DFT results

r²SCAN+rVV10 predicts that CaAuScTe3 (space group P21/m) has an energy above hull of 40 meV/atom, a cohesive energy of 4.18 eV/atom, a density of 6.74 g/cm³ and a formation energy with spin-orbit coupling of -1.208 eV/atom.
DFT (r2SCAN) predicts that SnNi8La3 (space group No. 160) has a field gradient Vzz (Sn) of 0.66 ×10²¹ V/m² and a field gradient's asymmetry (Sn) of 0.00.
r²SCAN+rVV10 predicts that ZrNp2Rb3S6 (space group No. 12) has a states at the Fermi level of 0.30 per eV per atom.
DFT (r2SCAN) predicts that Mg5Y2La (space group No. 139) has a shear modulus of 25.8 GPa, a Young's modulus of 63.8 GPa, a Poisson ratio of 0.24, a density of 3.34 g/cm³, a hydrostatic bulk modulus of 40.1 GPa and a universal anisotropy index of 1.4.